HSE06 on r²SCAN geometries run on amorphous In2O3, In atom (neighbours O at 2.12, 2.13, 2.14, 2.15 and 2.25 Å; nearest metal In at 3.23 Å; 2.0 Å from the defect) at an O vacancy (charge +2; the missing O was bonded to 4 In; nearest metals In at 2.0 Å, In at 2.4 Å, In at 2.5 Å, In at 2.7 Å and In at 3.2 Å) (remark: such values missed their lab check, which had only other elements; a learned potential made the glass; includes a lasting rearrangement of the glass) finished: C_Q (e²qQ/h) of ¹¹⁵In = -204 MHz, η_Q = 0.86